Q: What does r2SCAN+rVV10 give for TlDySe2 (space group R-3m)?
A: The vibrational free energy (50 K) is 17 meV/atom, the vibrational free energy (100 K) is 9 meV/atom, the vibrational free energy (200 K) is -22 meV/atom, the vibrational free energy (298 K) is -65 meV/atom, the vibrational free energy (600 K) is -240 meV/atom and the vibrational free energy (1000 K) is -533 meV/atom.